- monoclinic Cs2Ag2TiTe4 (P2): DFT (PBEsol) volume 35 Å³/atom